First-principles data

With DFT-r2SCAN, we obtain for AlCoFeGe [P4mm] a mean atomic volume of 11.5 Å3/atom.